Simulation summary

Mo2FeB2 (P4/mbm) | r2SCAN with spin-orbit coupling in second variation | orbital moment of the most magnetic atom in r2SCAN: 0.056 μB
kyanite (Al2SiO5) (P-1) | G₀W₀@r2SCAN | calculated excess of the least direct gap over the band gap by G0W0, before the exciton: 0.13 eV